* ordered ZrSb0.5P0.5 in P6_3/mmc, relaxed using the r2SCAN functional: LAK + Boltzmann transport with a constant mean free path (remark: the same calculation in r2SCAN missed its lab check) 1/(e·abs(mean R_H)) at 295 K 0.525 ×10²² cm⁻³, Hall mobility μ_H at 295 K per nanometer of mean free path 3.10 cm²/(V s)
* the gas-phase dissociative electron attachment e⁻ + PHCl → PH⁻ + Cl: r²SCAN-D4//ωB97X-D3(BJ) (remark: not checked against measurements) thermochemical threshold E_th(0 K) 2.40 eV
* monoclinic ZrO2 in P2_1/c, point defect Fe(Zr), charge 0, spin 2, about C1 symmetry, nucleus: O with 1 Fe at 2.00 Å and 3 Zr at 2.20 to 2.36 Å, 2.0 Å from the atom with the most spin: PBEsol on HSE06 geometries (remark: the ground state is unsure) ¹⁷O isotropic hyperfine coupling constant -3.11 MHz, anisotropic part b of the ¹⁷O hyperfine interaction (A∥ = a_iso + 2b) 1.39 MHz, nuclear quadrupole coupling constant of ¹⁷O -3.58 MHz, Voronoi atomic spin population ρ 0.033 electrons
* amorphous HfO2 with 6.7 OH per nm², surface Hf atom (bonded to 6 O, and to N of the adsorbate; 3.2 Å below the adsorbate-free surface's top heavy atom) beside intact adsorbed imidazole, coverage 0.84 per nm²: r²SCAN on r²SCAN+rVV10 geometries (remark: one small patch, and a learned potential made the glass) net Bader charge of the hafnium atom in the ground state 2.63 e, Bader charge of Hf with the core hole (hole charge included) 2.77 e
* RuO4 on amorphous Al2O3 with 7.2 OH/nm², intact molecule, surface coverage 0.90 nm^-2: RPA@PBEsol//r²SCAN+rVV10 (remark: not checked against measurements; one small patch, and a learned potential made the glass; the surface is metastable, as it has a lower form) adsorption energy E_ads (negative = exothermic) -0.54 eV
* B4C in Cm, point defect P(i): r2SCAN (remark: the spin is unsure; a lower state may be missing) N_unpaired (q = +3) 0.0, N_unpaired (q = +2) 1, N_unpaired (q = +1) 0.0, N_unpaired (q = 0) 1, N_unpaired (q = -1) 0.0, N_unpaired (q = -3) 0.0
* low-density amorphous InGaZnO4 (5.53 g/cm³), Zn atom (with a share of the trapped electrons; neighbours O at 1.95, 1.99 and 2.11 Å; nearest metal Zn at 2.52 Å; 2.46 Å from the defect) at an O vacancy holding one H (charge -1; as H on metal; the missing O was bonded to 1 Ga and 3 Zn; nearest metals Zn at 2.0 Å, Ga at 2.2 Å, Zn at 2.5 Å, Zn at 2.5 Å and Zn at 2.7 Å): r2SCAN (remark: such values missed their lab check; a learned potential made the glass; it may ionize in a larger cell; metals trap two of the electrons, and in HSE06 such forms are almost never as stable as charge +1) ⁶⁷Zn quadrupole coupling C_Q (eQV_zz/h) 30.8 MHz, quadrupole asymmetry parameter η 0.33
* Ga2O3 with an amorphous structure, O atom (of a hydroxyl; neighbours Ga at 1.84 Å (which has 4 O), Ga at 1.87 Å (5 O); H at 1.006 Å; 1.01 Å from the defect) at interstitial H (charge +1; as a hydroxyl; nearest metals Ga at 2.3 Å, Ga at 2.4 Å, Ga at 2.4 Å, Ga at 2.8 Å and Ga at 3.0 Å): LAK on r²SCAN geometries (remark: such values missed their lab check; a learned potential made the glass) electric quadrupole coupling constant C_Q of the O-17 nucleus 6.41 MHz, quadrupole asymmetry parameter η 0.51
* 3C-SiC, point defect Ge(C), defect charge +2, spin moment 2 μ_B, phonon-electron scattering not included: HSE06 (partly with r²SCAN force constants) + T-matrix and Boltzmann transport (remark: the same calculation in r2SCAN missed its lab check on dopants that give free carriers; the defect's scattering is probably a little low; leaves out scattering by the defect's spin or reorientation; may not be converged in the phonon mesh; rough, as its electronic state depends on the k-points) lattice thermal conductivity at 300 K for a defect concentration of 1 × 10¹⁷ cm⁻³ 536 W m⁻¹ K⁻¹, phonon heat conductivity for 1 × 10¹⁸ defects per cubic centimetre at 300 K 500 W m⁻¹ K⁻¹, lattice thermal conductivity κ_l (300 K, 1e19 defects/cm³) 376 W m⁻¹ K⁻¹, phonon thermal conductivity at 300 K and a defect density of 1 × 10²⁰ cm⁻³ 192 W m⁻¹ K⁻¹
* MnCl2(10-14), reaction Mn(acac)2* → Mn vacancy + Mn(acac)2(g) at a top Mn atom (originally bonded to 5 Cl), 1.58 nm² cell: r²SCAN+rVV10 (remark: not checked against measurements) energy change on desorption of the etch product 2.40 eV
* interstitially incorporated H close to where the SiO2 film meets the 4H-SiC(1-100) substrate, 0.1 Å into the 4H-SiC from interface 1, bonded to 1 O at charge +1, bonded to 1 O at charge -1, Fermi level at the VBM of 4H-SiC, against H2 molecules: HSE06 (remark: one site in one model; the H stays a proton, with its electrons on the stack's own atoms; its depth differs with its charge; not checked against measurements) defect formation energy in charge state -1 3.35 eV
* clean W(110), reaction HfCl4 → HfCl3* + Cl* at a full inhibitor layer of (dimethylamino)trimethylsilane (bound by SiMe3(NMe2) → SiC5H14N* + ½ H2; 2.0 per nm²), 1.48 nm² supercell: r²SCAN+rVV10 (remark: not checked against measurements; the inhibitors move aside, over an unknown barrier; the top may be a constrained point on the way into the layer) saddle-point energy relative to the isolated reactants -0.16 eV, inhibitor-induced shift in transition-state energy (inhibited minus uninhibited surface, each at its best site) 2.86 eV
* surface reaction CHC_ads → CH_ads + C_ads at the Al/Co-terminated (110) surface of CoAl: optB88-vdW//rev-vdW-DF2 (remark: not checked against measurements) ΔE_rxn (species adsorbed separately) 0.17 eV
* β-Si3N4(0001) with 6.0 NH2 and 6.0 NH per nm², etch step (*N)2(*NH)TiF + H2O(g) → (*N)2TiF(OH)···*NH2 (H2O adding across the Ti-N back bond (to *NH); Ti in place of the reacting Si atom), 1.50 nm² cell: RPBE//r²SCAN+rVV10 (remark: not checked against measurements) E_ads = E(surface + reactant) − E(surface) − E(reactant) -0.26 eV, reaction energy from separated reactants to product 0.27 eV
* gas-phase reaction CoCp(CO)(OH2) → CoCp(CO) + H2O: PBE0-D3(BJ) (remark: a ground state's spin is unsure) r(Co-O), leaving ligand, reactant geometry 2.246 Å, cumulative Wiberg-Mayer bond order of the leaving ligand to the remaining fragment 0.15, compliance-based force constant of the bond that breaks 30 N/m, Bader charge of the leaving ligand in the reactant 0.02 e, vertical electronic dissociation energy (unrelaxed fragments) 35 kJ/mol
* tungstenite (WS2) in P6_3/mmc, point defect Br(S), chemical potentials referenced to the elemental phases: rev-vdW-DF2 with HSE06 band edges (remark: not checked against measurements) ΔH_f (E_F = E_VBM + E_g/2) 1.92 eV, lowest-formation-energy charge state at midgap 1 e
* a-InGaZnO (In:Ga:Zn = 4:1:1), O atom (bonded to 3 In and 1 Zn; 3.21 Å from the defect) at interstitial H (charge -1; as a hydroxyl; nearest metals In at 2.4 Å, In at 2.5 Å, In at 2.8 Å, In at 2.9 Å and In at 2.9 Å): r2SCAN (remark: such values missed their lab check; a learned potential made the glass; it may ionize in a larger cell; metals trap two of the electrons, and in HSE06 such forms are almost never as stable as charge +1; includes a lasting rearrangement of the glass) electric quadrupole coupling constant C_Q of the O-17 nucleus 1.57 MHz, quadrupole asymmetry parameter η 0.75
* H atom transfer from adsorbed CH2NH to the Al-terminated Al3Ti(110) surface, leaving CHNH*: rev-vdW-DF2 (remark: this method missed its lab check) forward activation barrier from the adsorbed reactant 0.60 eV, transition-state level on the energy profile, with the gas-phase reactant as zero -0.98 eV
* gaseous CHI2, name: diiodomethyl radical: binary-encounter-Bethe (BEB) theory on Hartree-Fock orbitals with an ωB97M-V threshold (remark: not checked against measurements) electron collisional ionisation rate coefficient in a Maxwellian plasma with kT_e = 2 eV 7.6e-16 m³/s, electron collisional ionisation rate coefficient in a Maxwellian plasma with kT_e = 3 eV 5e-15 m³/s, electron collisional ionisation rate coefficient in a Maxwellian plasma with kT_e = 5 eV 2.6e-14 m³/s, electron collisional ionisation rate coefficient in a Maxwellian plasma with kT_e = 10 eV 1.1e-13 m³/s
* one Co atom on free-standing monolayer h-BN with a single B vacancy, at 6% biaxial tension: RPBE on r²SCAN+rVV10 geometries (remark: the same calculation in r2SCAN+rVV10 missed its lab check) E_bind at the most favourable binding site, free-atom reference, positive when bound 8.02 eV, energy relative to an adatom on the pristine sheet at its deepest site -7.75 eV
* subsurface interstitial N under the Si-terminated hexagonal MoSi2(10-11) surface, energetically most favourable site up to 2.15 Å into the slab, at 1.4 N atoms per square nanometre: rev-vdW-DF2 maximum relaxation distance of any host atom 1.07 Å, host-lattice strain energy 1.25 eV
* wurtzite GaN in P63mc, vacancy of Ga next to interstitial H, charge -2, Cs symmetry, local vibrational mode: the highest of 4, mainly a stretch of N-H: RPBE at r²SCAN's lattice harm. freq. 3181 1/cm
* gas-phase reaction GeH3(NiPr2) → GeH3(NHiPr) + propene: transition-state theory on r²SCAN-D4//PBE0-D3(BJ) (remark: not checked against measurements) log10 of the HPL rate constant k∞ in s⁻¹ at 200 °C -15.0, log10 of the HPL rate constant k∞ in s⁻¹ at 300 °C -10.0, log10 of the HPL rate constant k∞ in s⁻¹ at 400 °C -6.5
* amorphous In-Zn oxide (In:Zn = 1:5), O atom (of a hydroxyl; neighbours Zn at 1.98 Å (which has 4 O), Zn at 2.00 Å (4 O), Zn at 2.13 Å (4 O); H at 0.968 Å; 0.97 Å from the defect) at interstitial H (charge +1; as a hydroxyl; nearest metals Zn at 2.5 Å, Zn at 2.5 Å, Zn at 2.6 Å, Zn at 2.7 Å and Zn at 2.8 Å): HSE06 on r²SCAN geometries (remark: such values missed their lab check; a learned potential made the glass; includes a lasting rearrangement of the glass) electric quadrupole coupling constant C_Q of the O-17 nucleus -6.94 MHz, quadrupole asymmetry parameter η 0.09